Computed values

1. hydroxylated α-cristobalite SiO2(101) (single silanols, 4.9 OH/nm²), band of the O-H stretch of hydrogen-bonded OH bonded to Si (the higher in wavenumber of 2 such; one mode per cell) at the reacting site before the step Zr-O-H* + HfCl4 → Zr-O-HfCl3* + HCl (earlier: ZrCl4 binds at O-H and loses Cl as HCl, then H2O replaces the grafted group's Cl with OH, releasing HCl (three times)), cell area 1.6 nm²: rev-vdW-DF2 (remark: such values missed their lab check in r2SCAN+rVV10) harmonic frequency ω 3232 1/cm
2. β-silicon nitride, Ir in an interstitial position, charge 0, spin 1/2, about C1 symmetry, nucleus: Si with 4 N at 1.73 to 1.75 Å, 3.18 Å from the atom with the most spin: PBEsol on HSE06 geometries (remark: the isotropic part lacks core polarization) isotropic ²⁹Si hyperfine parameter A_iso 1.66 MHz, A_dip(²⁹Si) (A∥ = A_iso + 2A_dip) -0.43 MHz